{"formula": "Sc4P3Te", "sg": "#194", "xc": "r2SCAN meta-GGA", "formation energy [eV/atom]": -1.67}
{"formula": "lutetium vanadium oxide LuV2O6", "sg": "#12", "xc": "HSE06 hybrid DFT", "formation energy [eV/atom]": -2.84}
{"formula": "In2GeS", "sg": "#122", "xc": "r2SCAN meta-GGA", "formation energy [eV/atom]": -0.35}
{"formula": "Hf-V-Tc compound HfVTc", "sg": "#74", "xc": "r2SCAN meta-GGA", "formation energy [eV/atom]": -0.41}